DFT results

At the HSE06//r²SCAN+rVV10 level, the reaction O(surface) + Br2(g) → 2 Br(surface) + 1/2 O2(g) on clean rutile SnO$_{2}$(110) surface after O → 2 Br exchange at 2.3 O sites per nm² (1.29 nm^2 surface supercell) (remark: not checked against measurements; sensitive to the slab's thickness) shows an integral reaction energy at this coverage, averaged from zero coverage of -0.58 eV.
According to r²SCAN+rVV10, the reaction Br(g) → Br(surface) on (111) surface of CoSi$_{2}$, terminated by a Si-Co-Si trilayer and initially bare, after adsorbing 16.4 Br per square nanometre (1.10 nm^2 surface supercell) (remark: not checked against measurements; a rebuilt layer, which a real surface needn't reach; r2SCAN+rVV10's magnetism here may be an artefact) has an integral reaction energy at this coverage, averaged from zero coverage of -2.40 eV.
According to HSE06//r²SCAN+rVV10, the reaction OH(surface) + 1/2 Cl2(g) → Cl(surface) + 1/2 O2(g) + 1/2 H2(g) on germanium (100)-(2×1) whose dimers each hold one OH and one hydrogen, all OH on the same side of the row, after 2.3 OH per nm² are replaced by chlorine (1.28 nm^2 surface supercell) (remark: r2SCAN+rVV10 missed its lab check on metals) has an integral reaction energy at this coverage, averaged from zero coverage of 1.03 eV.
According to r²SCAN+rVV10, the reaction S(g) → S(surface) on initially bare Rh(100), after adsorbing 0.9 S per nm² (1.15 nm² cell) (remark: this method missed its lab check; its electronic state is in doubt) has an integral reaction energy at this coverage, averaged from zero coverage of -6.39 eV.
At the r²SCAN+rVV10 level, the reaction HCl(g) → Cl(surface) + 1/2 H2(g) on initially bare InP(110), after adsorbing 10.9 Cl per nm² (1.47 nm² cell) (remark: this method missed its lab check on metals; a rebuilt layer, which a real surface needn't reach) shows an integral reaction energy at this coverage, averaged from zero coverage of -0.81 eV.
At the rev-vdW-DF2//r²SCAN+rVV10 level, the reaction O(surface) + Br2(g) → 2 Br(surface) + 1/2 O2(g) on initially bare tetragonal SrTiO3(001), TiO2-ended, after replacing 2.5 O per nm² by 2 Br each (1.21 nm² cell) (remark: not checked against measurements; a rebuilt layer, which a real surface needn't reach) shows an integral reaction energy at this coverage, averaged from zero coverage of -0.26 eV.
According to r²SCAN+rVV10, the reaction H(g) → H(surface) on β-Si$_{3}$N$_{4}$(10$\bar{1}$0) after adsorption of 4.5 hydrogen atoms per nm² on the clean surface (1.32 nm^2 surface supercell) (remark: not checked against measurements; a rebuilt layer, which a real surface needn't reach) has an integral reaction energy at this coverage, averaged from zero coverage of -4.03 eV.
At the HSE06//r²SCAN+rVV10 level, the reaction O(surface) + 1/2 S2(g) → S(surface) + 1/2 O2(g) on initially bare rutile TiO2(110), after replacing 3.5 O per nm² by S (1.15 nm^2 surface supercell) (remark: not checked against measurements; sensitive to the slab's thickness) shows an integral reaction energy at this coverage, averaged from zero coverage of 2.30 eV.
According to rev-vdW-DF2//r²SCAN+rVV10, the reaction 1/2 O2(g) → O(surface) on bare TaN(100) in the cubic structure following oxygen adsorption, 20.8 × 10¹⁴ cm⁻² O added (0.77 nm^2 surface supercell) (remark: not checked against measurements; a rebuilt layer, which a real surface needn't reach; r2SCAN+rVV10's magnetism here may be an artefact; the slab may be too thin; the starting surface has a lower form) has an integral reaction energy at this coverage, averaged from zero coverage of -4.11 eV and an incremental reaction energy, averaged from 15.6 per nm² up to this coverage of -4.23 eV.
According to RPBE//r²SCAN+rVV10, the reaction Br(g) → Br(surface) on initially bare 4H-SiC(11-20), after adsorbing 7.5 Br per nm² (1.07 nm² cell) (remark: r2SCAN+rVV10 missed its lab check on metals) has an integral reaction energy at this coverage, averaged from zero coverage of -2.24 eV.
According to RPBE//r²SCAN+rVV10, the reaction 1/2 I2(g) → I(surface) on initially bare Ru(0001), after adsorbing 5.3 I per nm² (0.76 nm² cell) (remark: r2SCAN+rVV10 missed its lab check) has an integral reaction energy at this coverage, averaged from zero coverage of -1.83 eV and an incremental reaction energy, averaged from 4.0 per nm² up to this coverage of -1.77 eV.
At the RPBE//r²SCAN+rVV10 level, the reaction HF(g) → F(surface) + 1/2 H2(g) on initially bare GaAs(110), after adsorbing 13.3 F per nm² (1.35 nm² cell) (remark: r2SCAN+rVV10 missed its lab check on metals; a rebuilt layer, which a real surface needn't reach) shows an integral reaction energy at this coverage, averaged from zero coverage of -0.33 eV.
At the rev-vdW-DF2//r²SCAN+rVV10 level, the reaction 1/2 F2(g) → F(surface) on clean ZrN(100) surface after uptake of 2.4 F atoms/nm² (0.84 nm^2 surface supercell) (remark: not checked against measurements) shows an integral reaction energy at this coverage, averaged from zero coverage of -4.89 eV and an incremental reaction energy, averaged from 1.2 per nm² up to this coverage of -4.86 eV.
At the RPBE//r²SCAN+rVV10 level, the reaction HCl(g) → HCl(surface, split or whole) on diamond(111), with one H on each top C atom, after adsorbing 1.1 HCl per nm² (0.88 nm^2 surface supercell) (remark: r2SCAN+rVV10 missed its lab check on metals; a rebuilt layer, which a real surface needn't reach) shows an integral reaction energy at this coverage, averaged from zero coverage of 3.30 eV.
At the r²SCAN+rVV10 level, the reaction HCl(g) → HCl(surface, split or whole) on restructured clean m-ZrO$_{2}$(001) after adsorption of 0.9 HCl molecules per nm² (1.07 nm^2 surface supercell) (remark: not checked against measurements) shows an integral reaction energy at this coverage, averaged from zero coverage of -2.86 eV.
According to r²SCAN+rVV10, the reaction Br(g) → Br(surface) on Br-covered Si(111) at 2.6 Br atoms/nm², starting from the clean (2×2) reconstruction with adatoms and rest atoms (1.53 nm^2 surface supercell) (remark: this method missed its lab check on metals) has an integral reaction energy at this coverage, averaged from zero coverage of -3.62 eV.
According to r²SCAN+rVV10, the reaction I(g) → I(surface) on clean TiN(100) surface after uptake of 5.6 I atoms/nm² (0.71 nm^2 surface supercell) (remark: not checked against measurements) has an integral reaction energy at this coverage, averaged from zero coverage of -2.87 eV.
At the RPBE//r²SCAN+rVV10 level, the reaction O(surface) + Cl2(g) → 2 Cl(surface) + 1/2 O2(g) on (0001) face of hexagonal La$_{2}$O$_{3}$, initially bare, after each of 7.5 O per nm² is replaced by 2 Cl (1.20 nm^2 surface supercell) (remark: not checked against measurements; a rebuilt layer, which a real surface needn't reach) shows an integral reaction energy at this coverage, averaged from zero coverage of -1.70 eV.
According to rev-vdW-DF2//r²SCAN+rVV10, the reaction 1/2 F2(g) → F(surface) on O-precovered W(110) (θ_O = 0.5 ML, 2×1, threefold hollows) after F adsorption to a coverage of 14.2 nm⁻² (1.13 nm^2 surface supercell) (remark: r2SCAN+rVV10 missed its lab check; a rebuilt layer, which a real surface needn't reach) has an integral reaction energy at this coverage, averaged from zero coverage of -3.41 eV and an incremental reaction energy, averaged from 10.6 per nm² up to this coverage of -3.16 eV.
At the r²SCAN+rVV10 level, the reaction Cl(g) → Cl(surface) on initially bare In0.5Ga0.5As(110), after adsorbing 12.3 Cl per nm² (1.46 nm² cell) (remark: this method missed its lab check on metals; a rebuilt layer, which a real surface needn't reach; the alloy is an ordered stand-in) shows an integral reaction energy at this coverage, averaged from zero coverage of -2.98 eV.
At the RPBE//r²SCAN+rVV10 level, the reaction HF(g) → F(surface) + 1/2 H2(g) on initially bare Pd(111), after adsorbing 5.1 F per nm² (0.79 nm² cell) (remark: r2SCAN+rVV10 missed its lab check; its electronic state is in doubt; r2SCAN+rVV10's magnetism here may be an artefact) shows an integral reaction energy at this coverage, averaged from zero coverage of 0.96 eV.
At the r²SCAN+rVV10 level, the reaction 1/2 F2(g) → F(surface) on F-covered Ir(100) at a coverage of 27.2 F atoms/nm², starting from the clean surface (1.18 nm^2 surface supercell) (remark: this method missed its lab check; a rebuilt layer, which a real surface needn't reach) shows an integral reaction energy at this coverage, averaged from zero coverage of -2.30 eV and an incremental reaction energy, averaged from 20.4 per nm² up to this coverage of -1.90 eV.
At the RPBE//r²SCAN+rVV10 level, the reaction H2O(g) → O(surface) + H2(g) on clean RuAl(110) surface after uptake of 4.0 O atoms/nm² (1.00 nm^2 surface supercell) (remark: r2SCAN+rVV10 missed its lab check; a rebuilt layer, which a real surface needn't reach; r2SCAN+rVV10's magnetism here may be an artefact) shows an integral reaction energy at this coverage, averaged from zero coverage of -0.80 eV.
At the RPBE//r²SCAN+rVV10 level, the reaction H2O(g) → O(surface) + H2(g) on initially bare Ag(100), after adsorbing 0.8 O per nm² (1.33 nm² cell) (remark: r2SCAN+rVV10 missed its lab check) shows an integral reaction energy at this coverage, averaged from zero coverage of 2.07 eV.
At the rev-vdW-DF2//r²SCAN+rVV10 level, the reaction 1/2 O2(g) → O(surface) on initially clean NiSi(010) (Pnma setting, b the shortest axis) after adsorption of 21.3 O/nm² (1.13 nm^2 surface supercell) (remark: not checked against measurements; a rebuilt layer, which a real surface needn't reach; the starting surface has a lower form) shows an integral reaction energy at this coverage, averaged from zero coverage of -3.83 eV and an incremental reaction energy, averaged from 14.2 per nm² up to this coverage of -3.68 eV.
At the r²SCAN+rVV10 level, the reaction Cl(g) → Cl(surface) on Cl-covered Au(100) at a coverage of 3.0 Cl atoms/nm², starting from the clean surface (1.34 nm^2 surface supercell) (remark: this method missed its lab check) shows an integral reaction energy at this coverage, averaged from zero coverage of -2.91 eV.
According to r²SCAN+rVV10, the reaction HBr(g) → Br(surface) + 1/2 H2(g) on rearranged form of bare C54-TiSi2(001), after adsorbing 5.1 Br per nm² (1.57 nm² cell) (remark: not checked against measurements; a rebuilt layer, which a real surface needn't reach) has an integral reaction energy at this coverage, averaged from zero coverage of -1.97 eV.
At the RPBE//r²SCAN+rVV10 level, the reaction HF(g) → HF(surface, split or whole) on GaN(0001), with three F for every four top Ga atoms, after adsorbing 3.8 HF per nm² (1.05 nm² cell) (remark: not checked against measurements; a rebuilt layer, which a real surface needn't reach; the polar slab has an unscreened field) shows an integral reaction energy at this coverage, averaged from zero coverage of -0.91 eV and an incremental reaction energy, averaged from 1.9 per nm² up to this coverage of -0.91 eV.
According to rev-vdW-DF2//r²SCAN+rVV10, the reaction NH3(g) → N(surface) + 3/2 H2(g) on N-covered Mo(211) at a coverage of 8.3 N atoms/nm², starting from the clean surface (0.97 nm^2 surface supercell) (remark: r2SCAN+rVV10 missed its lab check; a rebuilt layer, which a real surface needn't reach; r2SCAN+rVV10's magnetism here may be an artefact) has an integral reaction energy at this coverage, averaged from zero coverage of -0.75 eV.
At the rev-vdW-DF2//r²SCAN+rVV10 level, the reaction Cl(g) → Cl(surface) on Cl-covered Co(0001) at a coverage of 6.3 Cl atoms/nm², starting from the clean surface (0.63 nm^2 surface supercell) (remark: r2SCAN+rVV10 missed its lab check) shows an integral reaction energy at this coverage, averaged from zero coverage of -3.77 eV.
According to HSE06//r²SCAN+rVV10, the reaction HCl(g) → HCl(surface, split or whole) on surface formed by adsorbing HCl on bare MgO(100) at an areal density of 8.5 nm⁻² (1.41 nm^2 surface supercell) (remark: not checked against measurements; a rebuilt layer, which a real surface needn't reach) has an incremental reaction energy, averaged from 5.7 per nm² up to this coverage of -1.17 eV.
At the r²SCAN+rVV10 level, the reaction N(surface) + H2O(g) + 1/2 H2(g) → O(surface) + NH3(g) on initially bare NbN(100) after substitution of 5.2 N/nm² by O (0.78 nm^2 surface supercell) (remark: not checked against measurements; the slab may be too thin) shows an integral reaction energy at this coverage, averaged from zero coverage of -0.48 eV and an incremental reaction energy, averaged from 2.6 per nm² up to this coverage of -0.61 eV.